{"compound": "isolated Cr⁰–Sr⁰ atom pair", "system": "most stable electronic state found", "method": "scalar-relativistic r²SCAN", "relative energy E_rel of the second-lowest vs. the lowest electronic configuration found at 0.3 Å [eV]": 0.89, "relative energy E_rel of the second-lowest vs. the lowest electronic configuration found at 0.35 Å [eV]": 0.55, "relative energy E_rel of the second-lowest vs. the lowest electronic configuration found at 0.4 Å [eV]": 0.30, "relative energy E_rel of the second-lowest vs. the lowest electronic configuration found at 0.45 Å [eV]": 0.69, "relative energy E_rel of the second-lowest vs. the lowest electronic configuration found at 0.5 Å [eV]": 0.78, "relative energy E_rel of the second-lowest vs. the lowest electronic configuration found at 1 Å [eV]": 0.19}
{"compound": "isolated neutral Si–Si diatomic system", "system": "most stable electronic state found", "method": "scalar-relativistic r²SCAN", "relative energy E_rel of the second-lowest vs. the lowest electronic configuration found at 1.8 Å [eV]": 0.26, "relative energy E_rel of the second-lowest vs. the lowest electronic configuration found at 2 Å [eV]": 0.35}
{"compound": "isolated N⁰–Zn⁰ atom pair", "system": "most stable electronic state found", "method": "scalar-relativistic r²SCAN", "relative energy E_rel of the second-lowest vs. the lowest electronic configuration found at 0.4 Å [eV]": 0.36, "relative energy E_rel of the second-lowest vs. the lowest electronic configuration found at 0.5 Å [eV]": 0.88, "relative energy E_rel of the second-lowest vs. the lowest electronic configuration found at 0.6 Å [eV]": 0.23, "relative energy E_rel of the second-lowest vs. the lowest electronic configuration found at 0.7 Å [eV]": 0.28, "relative energy E_rel of the second-lowest vs. the lowest electronic configuration found at 0.8 Å [eV]": 0.49, "relative energy E_rel of the second-lowest vs. the lowest electronic configuration found at 0.9 Å [eV]": 0.38}
{"compound": "isolated Cr⁰–Pt⁰ atom pair", "system": "most stable electronic state found", "method": "scalar-relativistic r²SCAN", "relative energy E_rel of the second-lowest vs. the lowest electronic configuration found at 0.3 Å [eV]": 0.18, "relative energy E_rel of the second-lowest vs. the lowest electronic configuration found at 0.35 Å [eV]": 0.71, "relative energy E_rel of the second-lowest vs. the lowest electronic configuration found at 0.4 Å [eV]": 0.96, "relative energy E_rel of the second-lowest vs. the lowest electronic configuration found at 0.45 Å [eV]": 0.23, "relative energy E_rel of the second-lowest vs. the lowest electronic configuration found at 0.5 Å [eV]": 0.30, "relative energy E_rel of the second-lowest vs. the lowest electronic configuration found at 0.6 Å [eV]": 0.48}
{"compound": "isolated Ta⁰–Bi⁰ atom pair", "system": "most stable electronic state found", "method": "scalar-relativistic r²SCAN", "relative energy E_rel of the second-lowest vs. the lowest electronic configuration found at 1.5 Å [eV]": 0.72, "relative energy E_rel of the second-lowest vs. the lowest electronic configuration found at 1.6 Å [eV]": 0.30, "relative energy E_rel of the second-lowest vs. the lowest electronic configuration found at 1.8 Å [eV]": 0.24, "relative energy E_rel of the second-lowest vs. the lowest electronic configuration found at 2 Å [eV]": 0.11, "relative energy E_rel of the second-lowest vs. the lowest electronic configuration found at 2.2 Å [eV]": 0.10}
{"compound": "isolated Sn⁰–Os⁰ atom pair", "system": "most stable electronic state found", "method": "scalar-relativistic r²SCAN", "relative energy E_rel of the second-lowest vs. the lowest electronic configuration found at 0.4 Å [eV]": 0.10, "relative energy E_rel of the second-lowest vs. the lowest electronic configuration found at 0.45 Å [eV]": 0.84, "relative energy E_rel of the second-lowest vs. the lowest electronic configuration found at 0.5 Å [eV]": 0.56, "relative energy E_rel of the second-lowest vs. the lowest electronic configuration found at 1.5 Å [eV]": 0.22, "relative energy E_rel of the second-lowest vs. the lowest electronic configuration found at 1.6 Å [eV]": 0.60, "relative energy E_rel of the second-lowest vs. the lowest electronic configuration found at 1.8 Å [eV]": 0.04}
{"compound": "isolated P⁰–Se⁰ atom pair", "system": "most stable electronic state found", "method": "scalar-relativistic r²SCAN", "relative energy E_rel of the second-lowest vs. the lowest electronic configuration found at 0.6 Å [eV]": 0.33, "relative energy E_rel of the second-lowest vs. the lowest electronic configuration found at 0.7 Å [eV]": 0.43, "relative energy E_rel of the second-lowest vs. the lowest electronic configuration found at 0.8 Å [eV]": 0.92}
{"compound": "an isolated pair of neutral Kr and Ba atoms", "system": "lowest electronic state found", "method": "scalar-relativistic r²SCAN", "relative energy E_rel of the second-lowest vs. the lowest electronic configuration found at 0.35 Å [eV]": 0.89, "relative energy E_rel of the second-lowest vs. the lowest electronic configuration found at 0.4 Å [eV]": 0.40, "relative energy E_rel of the second-lowest vs. the lowest electronic configuration found at 0.45 Å [eV]": 0.65, "relative energy E_rel of the second-lowest vs. the lowest electronic configuration found at 0.5 Å [eV]": 0.14, "relative energy E_rel of the second-lowest vs. the lowest electronic configuration found at 0.6 Å [eV]": 0.85, "relative energy E_rel of the second-lowest vs. the lowest electronic configuration found at 1 Å [eV]": 0.69}
{"compound": "an isolated pair of neutral H and As atoms", "system": "lowest electronic state found", "method": "scalar-relativistic r²SCAN", "relative energy E_rel of the second-lowest vs. the lowest electronic configuration found at 0.25 Å [eV]": 0.85, "relative energy E_rel of the second-lowest vs. the lowest electronic configuration found at 0.3 Å [eV]": 0.88, "relative energy E_rel of the second-lowest vs. the lowest electronic configuration found at 0.35 Å [eV]": 0.93}
{"compound": "an isolated pair of neutral S and Te atoms", "system": "lowest electronic state found", "method": "scalar-relativistic r²SCAN", "relative energy E_rel of the second-lowest vs. the lowest electronic configuration found at 0.8 Å [eV]": 0.87}
{"compound": "isolated Se⁰–Ag⁰ atom pair", "system": "most stable electronic state found", "method": "scalar-relativistic r²SCAN", "relative energy E_rel of the second-lowest vs. the lowest electronic configuration found at 0.35 Å [eV]": 0.21, "relative energy E_rel of the second-lowest vs. the lowest electronic configuration found at 0.45 Å [eV]": 0.57, "relative energy E_rel of the second-lowest vs. the lowest electronic configuration found at 1 Å [eV]": 0.98, "relative energy E_rel of the second-lowest vs. the lowest electronic configuration found at 1.1 Å [eV]": 0.26, "relative energy E_rel of the second-lowest vs. the lowest electronic configuration found at 1.2 Å [eV]": 0.24, "relative energy E_rel of the second-lowest vs. the lowest electronic configuration found at 1.3 Å [eV]": 0.58}
{"compound": "isolated Mn⁰–Ir⁰ atom pair", "system": "most stable electronic state found", "method": "scalar-relativistic r²SCAN", "relative energy E_rel of the second-lowest vs. the lowest electronic configuration found at 1.3 Å [eV]": 0.59, "relative energy E_rel of the second-lowest vs. the lowest electronic configuration found at 1.4 Å [eV]": 0.54, "relative energy E_rel of the second-lowest vs. the lowest electronic configuration found at 1.5 Å [eV]": 0.08, "relative energy E_rel of the second-lowest vs. the lowest electronic configuration found at 1.6 Å [eV]": 0.24, "relative energy E_rel of the second-lowest vs. the lowest electronic configuration found at 1.8 Å [eV]": 0.08, "relative energy E_rel of the second-lowest vs. the lowest electronic configuration found at 2 Å [eV]": 0.12}